Simulation summary

1. O₂Y (C2/m): r²SCAN d_min(Y–any atom) 2.245 Å
2. Ge₂Y (C2/m): r²SCAN d_min(Y–any atom) 2.972 Å